Formula & System & Theory & Result \\
\hline
intermediate in H3O⁺-mediated acid hydrolysis of the Si-Ge bond of Si(GeH3)2(OH)-GeH3, a SiGe cluster model, in aqueous solution & 3 further explicit waters, etchant at 1 mol/L, direct path with no adduct; at this point: with the bond broken and a new group on the center & B3LYP-D4/C-PCM & length of the Si–Ge bond to the leaving group 4.190 Å \\
transition state 3 of the SiH2(GeH3)-GeH3 + HF2⁻ reaction in water (Si–Ge scission pathway, cluster model of SiGe) & 2 further explicit waters, etchant at 1 mol/L, associative path; at this point: Si-F forms and 2 H transfers & B3LYP-D4/C-PCM & length of the Si–Ge bond to the leaving group 4.275 Å; imaginary frequency magnitude 275 cm^-1; d(Si–F) of the forming bond 2.193 Å; angle between the incoming and leaving groups at the reaction center 79 deg \\
second intermediate in the aqueous cleavage of the Si-Ge bond of SiH2(OH)-GeH3 (a cluster model of SiGe) by F⁻ with NH4⁺ & 3 further explicit waters, etchant at 1 mol/L, its parts already together, associative path; at this point: with the bond broken and a new group on the center & B3LYP-D4/C-PCM & length of the Si–Ge bond to the leaving group 4.250 Å; new Si–F bond length 1.636 Å; angle between the newly formed bond and the leaving-group bond 95 deg \\
the second intermediate in the aqueous cleavage of the Si-Ge bond of Si(GeH3)2(OH)-GeH3 (a cluster model of SiGe) by HF2⁻ with NH4⁺ & 3 further explicit waters, etchant at 1 mol/L, its parts already together, associative path; at this point: with the bond broken and a new group on the center & B3LYP-D4/C-PCM & length of the Si–Ge bond to the leaving group 4.405 Å; new Si–F bond length 1.644 Å; angle between the newly formed bond and the leaving-group bond 94 deg \\
first intermediate in the aqueous cleavage of the Si-Ge bond of SiH-Ge at a corner of a ten-atom cage cut from silicon and capped with H, as on a (111) face, with Si elsewhere (a cluster model of SiGe) by F⁻ & 3 further explicit waters, etchant at 1 mol/L, associative path; at this point: adduct & B3LYP-D4/C-PCM & length of the Si–Ge bond to the leaving group 2.576 Å; new Si–F bond length 1.884 Å; angle between the newly formed bond and the leaving-group bond 176 deg \\
TS3, Si-Ge scission of SiH(OH)2-GeH3 (SiGe cluster) by OH⁻ + N(CH3)4⁺, aqueous & 3 further explicit waters, etchant at 1 mol/L, its parts already together, associative path; at this point: H transfer & B3LYP-D4/C-PCM & length of the Si–Ge bond to the leaving group 4.200 Å; imaginary frequency magnitude 1403 cm^-1 \\
the first intermediate in the aqueous cleavage of the Si-Ge bond of Si(OH)3-Ge(GeH3)3 (a cluster model of SiGe) by F⁻ & 3 further explicit waters, etchant at 1 mol/L, associative path; at this point: adduct & B3LYP-D4/C-PCM & length of the Si–Ge bond to the leaving group 2.555 Å; new Si–F bond length 1.725 Å; angle between the newly formed bond and the leaving-group bond 177 deg \\
intermediate of HO2⁻-mediated oxidation of the Si–Ge bond of Si(GeH3)(OH)2–GeH3, a cluster model of SiGe, in water & 2 further explicit waters, etchant at 1 mol/L, multistep oxidation; at this point: adduct & B3LYP-D4/C-PCM & length of the Si–Ge bond to the leaving group 2.528 Å \\
fourth transition state in the aqueous cleavage of the Si-Ge bond of SiH2(GeH3)-GeH3 (a cluster model of SiGe) by F⁻ with NH4⁺ & 3 further explicit waters, etchant at 1 mol/L, its parts already together, associative path; at this point: H transfer & B3LYP-D4/C-PCM & length of the Si–Ge bond to the leaving group 4.419 Å; imaginary frequency magnitude 1104 cm^-1 \\
intermediate IM2 in the Si-Ge bond-breaking reaction of NH2O⁻(aq) with the SiGe model cluster Si(OH)3-GeH3 & 3 further explicit waters, etchant at 1 mol/L, associative path; at this point: with the bond broken and a new group on the center & B3LYP-D4/C-PCM & length of the Si–Ge bond to the leaving group 4.172 Å \\